Simulation summary

Calculations on La2Ir2Ga3 [C2/m] with HISS+SOC yield a density of states within about 0.4 eV of the Fermi level of 0.411 states/eV per atom.
With optB88-vdW, we obtain for a neutral Zr monovacancy (VZr) (site 2 of 2) in Zr$_{3}$Pd$_{12}$In [P4/mmm] (32-atom simulation cell) a density of states within about 0.4 eV of the Fermi level of 0.547 states/eV per atom.
With PBEsol, we obtain for an O-on-N substitution (ON) (next to 2 Mg, 3 Nb and 1 Sc) in MgScNb$_{2}$N$_{4}$ [P2/m] (1/16 substitution) (remark: doubtful: the cells may differ in a second way, such as a distortion that only some of them made, so their differences needn't come from the stated change) a density of states within about 0.4 eV of the Fermi level of 0.241 states/eV per atom.
With PBEsol, we obtain for BaPtSnGe$_{2}$ [I4mm] a density of states within about 0.4 eV of the Fermi level of 0.353 states/eV per atom.